First-principles data

Compound, Symmetry, System, Theory, Remark, Result
Si2ON2, Cmc21, Bi on Si's site, hybrid DFT (HSE06), -, "distance from the Bi atom to its nearest neighbour, O (charge +1) 1.96 Å; displacement of the Bi atom from the lattice site (charge +1) 0.16 Å; distance from the Bi atom to its nearest neighbour, O (charge 0) 2.10 Å; displacement of the Bi atom from the lattice site (charge 0) 0.41 Å; distance from the Bi atom to its nearest neighbour, N (charge -1) 2.15 Å; displacement of the Bi atom from the lattice site (charge -1) 0.63 Å"
gas-phase reaction GaH2F → GaH2 + F, -, -, a collision-limit estimate on r2SCAN-D4//PBE0-D3(BJ), not checked against measurements, log10 of an upper bound on the high-pressure rate constant in s⁻¹ (200 °C) -43.7; log10 of an upper bound on the high-pressure rate constant in s⁻¹ (300 °C) -33.2; log10 of an upper bound on the high-pressure rate constant in s⁻¹ (400 °C) -25.8
"hydroxylated ZrO2(-111) in the monoclinic phase, with 4.5 bridging OH/nm²", -, "butanal adsorbed, 1.33 nm² supercell, gas pressure 10 Pa", transition-state theory on rev-vdW-DF2//r2SCAN+rVV10, not checked against measurements; includes a rearrangement of the surface, "log10 of the equilibrium fractional coverage by the intact molecule, ignoring reactions (250 °C) -4.5"
single Fe atom on freestanding 1H-phase NbS2 monolayer with two S vacancies on opposite faces at nearest sites, -, -, RPBE on rev-vdW-DF2 geometries, the same calculation in r2SCAN+rVV10 missed its lab check, "binding energy (at its deepest site, against the free atom, positive if bound) 3.68 eV; energy relative to the free atom (at the transition state for passing through) -1.95 eV; energy relative to an adatom on the pristine sheet (at its deepest site) 0.24 eV; energy relative to an adatom on the pristine sheet (at the transition state for passing through) 1.98 eV"
Ta, Im-3m, "in tension along [221], other stresses relaxed", DFT (r2SCAN), -, true tensile stress (at 1% tensile strain) 1.90 GPa; true tensile stress (at 2.5% tensile strain) 4.83 GPa; true tensile stress (at 5% tensile strain) 9.01 GPa; true tensile stress (at 7.5% tensile strain) 11.7 GPa; true tensile stress (at 10% tensile strain) 13.1 GPa; true tensile stress (at 12.5% tensile strain) 15.6 GPa
CH3C(O)CC(CH3)O(ads) → CH3C(O)CC(CH2)O(ads) + H(ads) on the Ir(211) surface, -, -, rev-vdW-DF2, not checked against measurements, reaction energy (each species adsorbed separately) -0.12 eV
gas-phase reaction Rh(iPr-amd)3 + NH3 → Rh(NH2)(iPr-amd)2 + HiPr-amd, -, "iPr-amd: N,N'-diisopropylacetamidinato", r2SCAN-D4//PBE0-D3(BJ), not checked against measurements, reaction enthalpy at 298 K 121.8 kJ/mol
elementary step CHNH2* → NH2* + CH* on Al3Sc(111) with mixed Al/Sc termination, -, -, r2SCAN+rVV10//rev-vdW-DF2, the same calculation in rev-vdW-DF2 missed its lab check, activation barrier from the adsorbed reactant 1.20 eV
"yttrium-doped Hf0.5Zr0.5O2 in the polar Pca2_1 phase, Y on 12.5% of cation sites with compensating V_O on 3.12% of O sites", -, "(111) thin film under 0% epitaxial strain, equal biaxial, one Hf14Zr14Y4O62 SQS supercell, single-domain, Cartesian 1 along the longest lattice vector of the polar cell, 3 along +P with fluorite as the zero of polarization", DFT (r2SCAN), not checked against measurements, elastic constant C44 73 GPa; elastic constant C55 58 GPa; elastic constant C66 96 GPa
product complex of the gas-phase reaction Hf(CH3)2Cp2 + SiH(OSiH3)3 → Hf(Si(OSiH3)3)(CH3)2Cp + CpH, -, singlet; second reactant: a molecular model of a hydride; surface modeled: silica, ωB97X-D3(BJ), -, Hf-C distance (bond that the reaction breaks) 2.98 Å; Hf-C Mayer bond order (bond that the reaction breaks) 0.34; H-Si distance (bond that the reaction breaks) 5.31 Å; H-Si Mayer bond order (bond that the reaction breaks) 0.00; Hf-Si distance (bond that the reaction forms) 2.74 Å; Hf-Si Mayer bond order (bond that the reaction forms) 0.88
reaction 2 AlH3(N(CH3)3)(g) + 2 MoOCl4(g) → Mo(s) + MoO2Cl2(g) + 2 AlCl3(g) + 2 N(CH3)3(g) + 3 H2(g), -, -, RPBE//rev-vdW-DF2, "this method missed its lab check, putting depositions too far uphill", electronic reaction energy -5.57 eV; reaction free energy with each gas at 1 bar (200 °C) -8.24 eV; reaction free energy with each gas at 1 bar (300 °C) -8.76 eV; reaction free energy with each gas at 1 bar (400 °C) -9.28 eV
NiSi, "Pnma, #62", "unsupported (100) film with a thickness of 0.77 nm, made, 12 atomic layers, Si termination top and bottom, bulk-truncated d12(Si–Ni) = 0.87 Å, ordered H adatoms (5.4 nm⁻²) on the top face only", PBEsol on rescaled r2SCAN geometries, -, density of states at the Fermi level (per atom of the conductor) 0.735 states/(eV atom)
clean (110) facet of W, -, "reaction AlMe2(OiPr) → AlMe(OiPr)* + Me* (AlMe2(OiPr) = isopropoxodimethylaluminium) at a full inhibitor layer of (dimethylamino)trimethylsilane (bound by SiMe3(NMe2) → SiC5H14N* + ½ H2; 2.0 per nm²), 1.48 nm² supercell, gas pressure 10 Pa", transition-state theory on rev-vdW-DF2//r2SCAN+rVV10, "not checked against measurements; from a constrained structure, not a true saddle; the product can fall back, so it assumes a further step that takes 1 s; the top may be a constrained point on the way into the layer; with estimated vibrations", "log10 of the net rate per site in s⁻¹, ignoring competing reactions (150 °C) -5.5; log10 of the net rate per site in s⁻¹, ignoring competing reactions (250 °C) -4.9; log10 of the net rate per site in s⁻¹, ignoring competing reactions (350 °C) -6.4"
Ru self-diffusion along the (20-21)[1-210] symmetric tilt grain boundary in hcp Ru, -, -, RPBE, the same calculation in r2SCAN missed its lab check; may depend on the cell's width, migration barrier of the Ru self-interstitial (along [10-1-4]) 1.97 eV
gas-phase dissociative electron attachment e⁻ + Hf(SMe)4 → Hf(SMe)3 + SMe⁻, -, -, B2GP-PLYP-D3(BJ)//ωB97X-D3(BJ), not checked against measurements, thermochemical threshold energy at 0 K 2.41 eV
α-quartz SiO2, P3221, "Cr on Si's site, charge +1, spin 1/2, about C2 symmetry, nucleus: O with 2 Si at 1.60 to 1.63 Å, 3.5 Å from the atom with the most spin, mean of 2 alike", PBEsol on HSE06 geometries, -, isotropic ¹⁷O hyperfine coupling a -1.33 MHz; axial ¹⁷O hyperfine coupling b (A∥ = a + 2b) -0.49 MHz; quadrupole coupling eQVzz/h of ¹⁷O -5.19 MHz; net spin on the atom (in its Voronoi cell) 0.001 electrons
gaseous Co(CH3)(CO)2, -, -, r2SCAN-D4//ωB97X-D3(BJ), "the singlet is spin-contaminated, so the true gap may be twice this", energy of the singlet relative to the triplet 18.9 kJ/mol
gaseous MoCl4Br⁺, -, "singlet, cation of: bromotetrachloromolybdenum", ωB97X-D3(BJ), -, zero-point energy 0.194 eV; lowest harmonic wavenumber 20 cm-1; highest harmonic wavenumber 468 cm-1
Al3Ir, P63/mmc, Al on Ir's site, DFT (r2SCAN), the lattice has imaginary phonons in one or more functionals, relaxation volume (192-site supercell) 5.2 Å³; distance from the defect atom to the nearest Al atom 2.49 Å
"gallium zinc oxide (amorphous, 2 Ga per 1 Zn)", -, "O atom (bonded to 2 Ga and 1 Zn at 1.84 to 2.03 Å), non-defective cell, melt-quench realization 1", DFT (r2SCAN), such values missed their lab check; a learned potential made the glass, quadrupole coupling C_Q of ¹⁷O 5.44 MHz; field-gradient asymmetry η 0.83
amorphous In-Ga-Zn-O (In:Ga:Zn = 2:1:1), -, "In atom (bonded to 5 O; to 6 O without the defect; 3.84 Å from the defect) at an O vacancy holding one H (charge -1; as H on metal; the missing O was bonded to 2 In and 1 Ga; nearest metals Ga at 1.5 Å, In at 1.7 Å, In at 2.3 Å, Ga at 3.8 Å and In at 3.9 Å)", HSE06 on r2SCAN geometries, "such values missed their lab check, which had only other elements; a learned potential made the glass; metals trap two of the electrons, and in HSE06 such forms are almost never as stable as charge +1", quadrupole coupling C_Q of ¹¹⁵In 285 MHz
epitaxial V strained to the in-plane lattice of Ti(0001), -, -, r2SCAN+rVV10, this method missed its lab check on wetting; the slab's magnetism may be an artefact, "energy per atom to add monolayer 1 from the unstrained bulk metal (negative if it wets) 0.33 eV; energy per atom to add monolayer 2 from the unstrained bulk metal 0.14 eV; energy per atom to add monolayer 3 from the unstrained bulk metal 0.24 eV; change in surface energy from the first monolayer, against the bulk metal 0.72 J/m²; binding energy per atom of the first monolayer against free atoms (positive if bound) 4.58 eV; energy per atom to bury the first monolayer under the substrate's top layer -0.01 eV"
Zn(C2H3N4)(H2O)5⁺ (aq), -, "octahedral, singlet, ligand bound by 1 ring N; ligand, in any protonation state: 3-amino-1,2,4-triazole", B3LYP-D4/C-PCM with no outer waters, -, highest harmonic wavenumber 3832 cm-1
diamond-cubic Ge, Fd-3m, Mo on Ge's site, DD-RSH-CAM, "an unsure finite-size correction; spin-orbit coupling matters here, and is left out; less sure for a partly filled d or f shell; a charge may not be stable; this method missed its lab check", transition level above valence band (0/-1) 0.65 eV; transition level below conduction band (0/-1) 0.06 eV
the aqueous oxidation of the Ge-Ge bond of GeH(OH)2-GeH3 (a cluster model of germanium) by H2O2, -, "3 further explicit waters, etchant at 1 mol/L, multistep oxidation", ωB97M-V/SMD//B3LYP-D4, this method missed its lab check, "electronic energy of the reactant complex relative to the separated reactants -44.7 kJ/mol; electronic energy of the first transition state relative to the separated reactants (Ge-O forms and 2 H transfers) 27.1 kJ/mol; electronic energy of the intermediate relative to the separated reactants (adduct) 21.1 kJ/mol; electronic energy of the second transition state relative to the separated reactants (Ge-O forms, Ge-Ge breaks and O-O breaks) 80.0 kJ/mol; electronic energy of the product complex relative to the separated reactants -422.0 kJ/mol"
"initially bare α-Al2O3(0001), after adsorbing 2.9 HF per nm²", -, "reaction HF(g) → HF(surface, split or whole), 1.37 nm² cell", HSE06//r2SCAN+rVV10, not checked against measurements, mean reaction energy (from zero up to this coverage) -2.17 eV; mean reaction energy (from 0.7 per nm² up to this coverage) -2.15 eV
the gas-phase reaction SiCl3OCH(CH3)2 → SiCl3OCHCH3 + CH3, -, -, PBE0-D3(BJ), not checked against measurements, reaction enthalpy at 298 K 359.7 kJ/mol; reaction entropy at 298 K and 1 bar 187 J/(mol K)
gas-phase conversion of MoCl4 to Mo(CH3O)Cl3 via protonolysis by CH3OH with release of HCl, -, -, PW6B95-D3(BJ)//ωB97X-D3(BJ), the same calculation in ωB97M-V missed its lab check on transition metals' reaction enthalpies, reaction enthalpy at 298 K 16.4 kJ/mol
single gas-phase pair of neutral C and Lu atoms, -, "energy: CM frame, scattering: classical, potential: repulsive part, state: lowest found", scalar-relativistic ωB97M-V, not checked against measurements, momentum-transfer cross section (at 100 eV) 2.53 Å²; momentum-transfer cross section (at 300 eV) 1.54 Å²; momentum-transfer cross section (at 1000 eV) 0.767 Å²; momentum-transfer cross section (at 3000 eV) 0.359 Å²
bare Co(0001), -, "surface Co atom (bonded to 9 Co, and to F of the adsorbate; 0.1 Å above the adsorbate-free surface's top heavy atom; one of 3 alike) beside intact adsorbed MoF6, coverage 1.19 per nm²", PBEsol ΔSCF on r2SCAN+rVV10 geometries, "its lab check passed, but had no case like this; at best metastable, as a reacted form is lower; about the mean of a spin-split line", core-level Co 2p3/2 binding-energy shift (relative to the substrate's own line) -0.17 eV
a 3-atom Cu cluster on monolayer WS2, -, "lowest form found, unreacted with the surface", DFT (PBEsol), the same calculation in r2SCAN+rVV10 missed its lab check, binding energy per atom against isolated adatoms (positive if bound) 0.62 eV; energy to detach one atom as an isolated adatom 0.99 eV; energy per atom relative to the bulk metal 1.94 eV; binding energy per atom against free atoms (positive if bound) 2.14 eV
gas-phase reaction Ti(OMe)4(AsH3) → Ti(OMe)4 + AsH3, -, -, r2SCAN-D4//PBE0-D3(BJ), not checked against measurements; a ligand is only loosely held, bond dissociation enthalpy at 298 K 9.7 kJ/mol